Task: estimate the DFT-PBEsol result for hexagonal Na3Bi(0001) in P6_3/mmc, #194 (14.4 Å thick film).
Answer: electron affinity (EA) 2.80 eV

Task: estimate the DFT-PBEsol result for a sheet of Mo2S3Se (remark: doubtful).
Answer: electron affinity (EA) 3.84 eV

Task: estimate the PBE+D3(BJ) result for a two-dimensional crystal of CuSiO3 in Pmma, #51 (number of layers: 1) (remark: not the ground state).
Answer: electron affinity (EA) 5.81 eV

Q: What does BLYP give for chalcopyrite BeSnP2(110) (7.6 Å thick film)?
A: The electron affinity (EA) is 4.29 eV.